formula	space group	case	theory	remark	E<sub>form</sub> [eV/atom]	measured
tetragonal CuGaSn	I4mm, no. 107	-	r²SCAN+D3(BJ)	doubtful: it includes the strain energy of another functional's geometry	0.18	-
orthorhombic CsPbCl<sub>3</sub>	Pnma, no. 62	-	r2SCAN	doubtful: it includes the strain energy of another functional's geometry	-1.77	-
tetragonal ScAgTi<sub>2</sub>O<sub>6</sub>	I-42m, no. 121	-	MACE-MPA-0+D3(BJ) (machine-learned potential)	-	-2.76	-
tetragonal Cr<sub>2</sub>Co<sub>4</sub>Ta<sub>2</sub>Si<sub>7</sub>	I4/mmm, no. 139	-	PBE	-	-0.47	-
orthorhombic Sr<sub>2</sub>TiPbO<sub>6</sub>	Amm2, no. 38	-	r2SCAN	doubtful: it includes the strain energy of another functional's geometry	-2.63	-
TiSiO4	C2	-	PBEsol	-	-2.92	-
rocksalt ScN	Fm-3m, no. 225	-	LDA	-	-2.36	formation enthalpy -285 kJ/mol (298 K)
Heusler LiAg<sub>2</sub>Sn	-	-	r2SCAN	-	-0.21	-
cubic KMoAl<sub>2</sub>F<sub>6</sub>	Fm-3m, no. 225	-	PBE	-	-1.83	-
monoclinic SbGa<sub>2</sub>PAs<sub>2</sub>	Cm, no. 8	-	r2SCAN	-	-0.11	-
hexagonal K<sub>6</sub>HgTe<sub>4</sub>	P6<sub>3</sub>mc, no. 186	-	PW91	doubtful: it includes the strain energy of another functional's geometry	-0.94	-
cubic Mg<sub>3</sub>P	Pm-3m, no. 221	-	r2SCAN	-	-0.14	-
tetragonal Pb<sub>3</sub>Sn<sub>2</sub>ZnTe<sub>6</sub>	P4mm, no. 99	-	LDA	doubtful: it includes the strain energy of another functional's geometry	-0.25	-
tetragonal ordered Sr0.5Ba0.5HfO3	P4/mmm	-	PBEsol	-	-3.50	-
tetragonal Sn<sub>2</sub>Pb<sub>2</sub>Se<sub>3</sub>Te	P4/mmm, no. 123	-	LDA	-	-0.38	-
rhombohedral AlNbCSi	R3m, no. 160	-	optB88-vdW	-	-0.20	-
TlAlPAs	P3m1	-	PBE	-	-0.14	-
Zr2Ir3Pt3B2	P4mm	-	PBE	-	-0.63	-
orthorhombic ScFe<sub>3</sub>Pt<sub>3</sub>P<sub>4</sub>	Amm2, no. 38	ferromagnetic configuration	PBE	-	-0.66	-
monoclinic HfTaGe<sub>2</sub>Si<sub>2</sub>	C2, no. 5	-	MACE-MPA-0 (machine-learned potential)	-	-0.37	-
tetragonal CoNiSi<sub>4</sub>	P4/mmm, no. 123	-	LDA	-	-0.57	-
InCuO	Pma2	-	rev-vdW-DF2	-	-0.57	-
monoclinic CoNi<sub>3</sub>Si<sub>4</sub>	Pm, no. 6	-	PBE	-	-0.49	-
tetragonal BaCaZr<sub>2</sub>O<sub>6</sub>	P4/mmm, no. 123	-	WC	doubtful: it includes the strain energy of another functional's geometry	-3.31	-